{"compound": "Sr4RuGaO8", "space_group": "Cmmm", "system": "neutral Ga interstitial, 28-atom cell", "method": "DFT (PBEsol)", "remark": "not the ground state", "largest shift of a host atom [Å]": 0.406}
{"compound": "Ba1 Mo1 O6 Sb1", "space_group": "P312", "system": "neutral native Sb interstitial (Sb_i), simulation box of 27 atoms", "method": "DFT (r2SCAN)", "largest shift of a host atom [Å]": 0.675}